DFT results

compound & symmetry & system & theory & distance from Sb to Te (the 4 nearest Te) [Å] & stretching force constant between Sb and Te (the 4 nearest Te) [eV/Å²] \\
\hline
ZnTe & F-43m & Sb on Zn's site, charge +1 & DFT (r2SCAN) & 2.96 & 3.6 \\